1. the transition state of the gas-phase protolysis CrO2Cl2 + HI → CrO2ClI + HCl, singlet path: ωB97X-D3(BJ) H-Cl distance (forming bond) 1.75 Å, H-Cl Mayer bond order (forming bond) 0.27
2. the transition state of the gas-phase protolysis MoOCl3 + N2H4 → MoO(NH2NH)Cl2 + HCl, doublet path: ωB97X-D3(BJ) H-Cl distance (forming bond) 1.70 Å, H-Cl Mayer bond order (forming bond) 0.44
3. NiCl2(g) + (CH3)2NNH2(g) → Ni(CH3N(CH3)NH)Cl(g) + HCl(g): ωB97X-D3(BJ) H-Cl distance (new bond in the second product) 1.28 Å, H-Cl Mayer bond order (new bond in the second product) 0.99
4. transition state of the gas-phase protolysis TiCp(OH)2Cl + H2O → TiCp(OH)3 + HCl, singlet path: ωB97X-D3(BJ) H-Cl distance (forming bond) 1.79 Å, H-Cl Mayer bond order (forming bond) 0.32
5. transition state for the gas-phase protolysis reaction ZrCl4 + PH3 → Zr(PH2)Cl3 + HCl, singlet path: ωB97X-D3(BJ) H-Cl distance (forming bond) 1.44 Å, H-Cl Mayer bond order (forming bond) 0.60
6. reactant complex of the gas-phase protolysis MoCp2Cl2 + CH3OH → Mo(CH3O)Cp2Cl + HCl, singlet: ωB97X-D3(BJ) H-Cl distance (bond that the reaction forms) 2.21 Å, H-Cl Mayer bond order (bond that the reaction forms) 0.13
7. the transition state of the gas-phase protolysis Ti(CH3O)Cl3 + CH3OH → Ti(CH3O)2Cl2 + HCl, singlet path: ωB97X-D3(BJ) H-Cl distance (forming bond) 1.47 Å, H-Cl Mayer bond order (forming bond) 0.61
8. protolysis transition state (PtCl2(CO)2 + CH3C(O)OH → Pt(CH3C(O)O)Cl(CO)2 + HCl, gas phase), singlet path, step 2 of 2: ωB97X-D3(BJ) H-Cl distance (bond that the reaction forms) 1.53 Å, H-Cl Mayer bond order (bond that the reaction forms) 0.57
9. transition state of the gas-phase addition Mo((CH3)3CN)2Cl2 + HCl → Mo((CH3)3CNH)((CH3)3CN)Cl3, singlet path: ωB97X-D3(BJ) H-Cl distance (breaking bond) 1.49 Å, H-Cl Mayer bond order (breaking bond) 0.60, Mo-Cl distance (forming bond) 2.91 Å, Mo-Cl Mayer bond order (forming bond) 0.40, H-N distance (forming bond) 1.38 Å, H-N Mayer bond order (forming bond) 0.26
10. RC for the gas-phase protolysis MoOCl3 + (CH3)2NNH2 → MoO(CH3N(CH3)NH)Cl2 + HCl, doublet: ωB97X-D3(BJ) H-Cl distance (bond that the reaction forms) 2.36 Å, H-Cl Mayer bond order (bond that the reaction forms) 0.06
11. the reactant complex of the gas-phase protolysis Ru(OH)Cl3 + H2O → Ru(OH)2Cl2 + HCl, singlet: ωB97X-D3(BJ) H-Cl distance (bond that the reaction forms) 2.67 Å, H-Cl Mayer bond order (bond that the reaction forms) 0.03